DFT results

Within DFT (PBEsol), the (10$\bar{1}$2) facet of LiPdSb in P6$_{3}$/mmc is found to have a γ$_{surf}$ of 0.6 J/m2.
Within r2SCAN meta-GGA, Na$_{3}$ScF$_{6}$ in R3 is found to have an E$_{form}$ of -3.5 eV atom⁻¹.
Within r2SCAN meta-GGA, HfReMn in Amm2 is found to have a V/N of 16 Å^3/atom.
ZnIn$_{2}$SnP$_{4}$ in I$\bar{4}$ was studied in r2SCAN meta-GGA, where its volumetric mass density equals 4.63 g/cm3, its formation energy with respect to competing phases equals 3 meV per atom and its cohesive energy of the solid equals 3.20 eV atom⁻¹.
Y$_{2}$B$_{3}$C$_{2}$ in Cmmm was studied in r2SCAN meta-GGA, where its elongation ratio of the Wulff shape equals 1.5, its flatness of the Wulff polyhedron equals 1.137, its surface area fraction of the dominant form on the equilibrium crystal shape equals 68 %, its Wulff-averaged surface energy equals 1.47 J/m2, its 5 nm particle formation energy equals -0.452 eV atom⁻¹ and its sphericity (Wulff construction) equals 0.86.
Co on Ga's site in Ga3AlN4 in Cm was studied in the study of a defect in HSE06 (with r²SCAN's lattice and size correction), where its donor level below the CBM (HSE06) equals 3.52 eV, its HSE06 defect acceptor level above the VBM equals 1.60 eV and its ionisation energy of the defect's deepest level with respect to the nearer band edge (HSE06) equals 1.60 eV.
ZnAlBS$_{4}$ in I$\bar{4}$ was studied in a fit to the RPA's screening (on r²SCAN's bands), where its range-separation parameter of the model dielectric function equals 1.29 Å⁻¹.
Within r2SCAN meta-GGA, CrBe$_{8}$Sn$_{4}$Si$_{3}$P$_{16}$ in I$\bar{4}$ is found to have a volumetric mass density of 3.34 g/cm3, a formation energy with respect to competing phases of 60 meV per atom and a cohesive energy of the solid of 3.91 eV atom⁻¹.
Co$_{3}$Ni$_{5}$ in Cmmm was studied in r2SCAN meta-GGA, where its V/N equals 11 Å^3/atom.
C4O2N10 in P21/c was studied in HSE06 hybrid DFT, where its computed minimum vertical gap between the valence and conduction bands equals 3.68 eV.
PrSeBr in P2$_{1}$/c was studied in r²SCAN+rVV10, where its volumetric mass density equals 5.31 g/cm3 and its formation energy with respect to competing phases equals 18 meV per atom.
Within r2SCAN meta-GGA, Zr$_{4}$CoCu in I422 is found to have a bulk modulus K of 108 GPa.
Within r2SCAN meta-GGA, Rh$_{2}$IrTe$_{6}$ in C2/m is found to have a magnetization M of 0.0 Bohr magnetons per atom.
The (112) facet of Er$_{2}$Os in Pnma was studied in r2SCAN meta-GGA, where its E$_{vac}$ − E$_{F}$ equals 3.4 eV.
Within DFT (PBEsol), BaAg5 in P6/mmm is found to have a magnetization M of 0.0 Bohr magnetons per atom.
Ba2Si in Pnma was studied in r²SCAN+rVV10, where its shear elastic modulus equals 13 GPa and its E equals 34 GPa.
TaPd in P4/nmm was studied in r2SCAN meta-GGA, where its computed electronic band gap equals 0.0 eV.
Within r2SCAN meta-GGA, Lu$_{2}$MnCo$_{2}$ in Immm is found to have a volumetric mass density of 9.94 g/cm3, a formation energy with respect to competing phases of 39 meV per atom, a cohesive energy of the solid of 4.43 eV atom⁻¹ and a density of states at the Fermi level of 0.59 per eV per atom.
Zr$_{2}$Ni$_{3}$ in Cmcm was studied in r2SCAN meta-GGA, where its largest site-resolved magnetic moment equals 0.38 Bohr magnetons, its μ$_{0M}$ equals 0.00 T, its Fermi-level spin polarization magnitude equals 0.00 % and its lowest energy among non-FM spin configurations, referenced to FM equals -4 meV per magnetic atom.
Mg$_{4}$TeSe$_{2}$S in P$\bar{4}$m2 was studied in HSE06 hybrid DFT, where its computed minimum vertical gap between the valence and conduction bands equals 3.00 eV and its computed electronic band gap E$_{g}$ with SOC included equals 2.74 eV.
Within r2SCAN meta-GGA, PdSe in P4$_{2}$/mbc is found to have a bulk modulus K of 104 GPa.
The (100) facet of Ca$_{3}$Os$_{4}$Ge$_{4}$ in I$\bar{4}$3m was studied in r2SCAN meta-GGA, where its γ$_{surf}$ equals 1.7 J/m2.
Zr$_{2}$AgCd in P4mm was studied in r2SCAN meta-GGA, where its V/N equals 21 Å^3/atom.
Within r2SCAN meta-GGA, Cu8Ir(BC2N2)(BC4N4)7(CN)N in P1 is found to have a shear elastic modulus of 7 GPa and an E of 21 GPa.
Rb$_{2}$Ti$_{2}$O$_{5}$ in C2/m was studied in r2SCAN meta-GGA, where its separation between the self-trapped electron level and the bottom of the conduction band equals 1.25 eV, its self-trapping energy E$_{ST}$ for electrons equals 0.45 eV and its depth of the small electron polaron state localised on titanium equals 1.25 eV.
Within r²SCAN+rVV10, the (0001) surface of Ni3Bi2Se2 in R-3m (no spin) is found to have a γ$_{surf}$ of 0.5 J/m2.
FeIrSb4C6O6F26 in #1 was studied in r²SCAN+rVV10 (remark: the magnetic order is undecided), where its magnetization M equals 0.1 Bohr magnetons per atom.
AgCuHgSnS$_{4}$ in I$\bar{4}$ was studied in HSE06 hybrid DFT, where its computed electronic band gap equals 0.8 eV.
Within evGW0, Cd$_{3}$(BO$_{3}$)$_{2}$ in P$\bar{1}$ is found to have a computed electronic band gap of 4.3 eV.
An Ag$_{\mathrm{Mg}}$ center in zincblende MgS was studied in the study of a defect in HSE06 (with r²SCAN's lattice and size correction), where its donor level below the CBM (HSE06) equals 3.99 eV, its HSE06 defect acceptor level above the VBM equals 1.38 eV and its ionisation energy of the defect's deepest level with respect to the nearer band edge (HSE06) equals 1.38 eV.
ScZr2In in I4/mmm was studied in DFT (PBEsol), where its V/N equals 22 Å^3/atom.
Within r²SCAN (on a learned potential's structures, which DFT didn't relax again where its forces were small, with any size correction from that potential's own relaxations), Gd$_{3}$VO$_{6}$ in Cmc2$_{1}$ is found to have an E$_{m}$ (Cu_i, lowest-barrier path) of 0.487 eV.